Calculated properties

| crystal | theory | remark | ΔEel for the reaction [eV] | free energy change of the reaction at 200 °C, 1 bar of each gas [eV] | free energy change of the reaction at 300 °C, 1 bar of each gas [eV] | free energy change of the reaction at 400 °C, 1 bar of each gas [eV] |
|---|---|---|---|---|---|---|
| reaction PtCl2(CO)2(g) + 4 SiH3Cl(g) → PtSi(s) + 3 SiCl2(g) + 2 CO(g) + 6 H2(g), per PtCl2(CO)2 consumed | optB88-vdW//rev-vdW-DF2 | this method missed its lab check, putting depositions too far uphill | 2.20 | -1.85 | -2.60 | -3.36 |
| reaction CoCp(CO)2(g) + 2 Al(C2H5)3(g) → CoAl(s) + Al(C2H5)2Cp(g) + 2 C2H4(g) + 2 C2H6(g) + 2 CO(g) | r2SCAN+rVV10//rev-vdW-DF2 | this method missed its lab check, putting depositions too far uphill | 0.59 | -2.00 | -2.50 | -2.99 |